DFT results

Q: What does GGA-PBE give for In3Ga3AsPSb4 (space group Cm)?
A: The As–neighbour distance averaged over the 4 closest atoms is 2.612 Å and the P–neighbour distance averaged over the 4 closest atoms is 2.531 Å.

Q: What does GGA-PBEsol give for Na3AsS2Se2 (space group P21)?
A: The As–neighbour distance averaged over the 4 closest atoms is 2.270 Å.

Task: estimate the GGA-PBE result for In4GaAlAs6 (space group Cm).
Answer: As–neighbour distance averaged over the 4 closest atoms 2.616 Å

Q: What does GGA-PBEsol give for Al3SbAs2 (space group Cmc21)?
A: The As–neighbour distance averaged over the 4 closest atoms is 2.468 Å.

Task: estimate the r²SCAN result for Al6P3SbAs2 (space group Pm).
Answer: As–neighbour distance averaged over the 4 closest atoms 2.465 Å and Sb–neighbour distance averaged over the 4 closest atoms 2.592 Å

Task: estimate the GGA-PBEsol result for In2Al2As2PSb (space group Amm2).
Answer: As–neighbour distance averaged over the 4 closest atoms 2.561 Å

Q: What does GGA-PBEsol give for B2NAs (space group Cm)?
A: The As–neighbour distance averaged over the 4 closest atoms is 1.999 Å.

Q: What does GGA-PBE give for Al4As2PSb (space group Pm)?
A: The As–neighbour distance averaged over the 4 closest atoms is 2.500 Å and the P–neighbour distance averaged over the 4 closest atoms is 2.439 Å.

Task: estimate the GGA-PBE result for SbAsO5 (space group C2/c).
Answer: As–neighbour distance averaged over the 4 closest atoms 1.725 Å

Task: estimate the DFT-LDA result for PdAs2 (space group C2/c).
Answer: As–neighbour distance averaged over the 4 closest atoms 2.423 Å

Task: estimate the GGA-PBEsol result for GaAlSbAs (space group I212121).
Answer: As–neighbour distance averaged over the 4 closest atoms 2.472 Å

Task: estimate the GGA-PBEsol result for Li6AsPO8 (space group Pm) (remark: doubtful).
Answer: As–neighbour distance averaged over the 4 closest atoms 1.714 Å